Simulation summary

Task: estimate the r2SCAN+D3(BJ) result for Ba2Ga2TaNbO10 (space group P-1) (remark: doubtful: it includes the strain energy of another functional's geometry).
Answer: ΔE_mix vs. C2/c BaGaTaO5 and C2/c BaGaNbO5 -2.060 meV atom⁻¹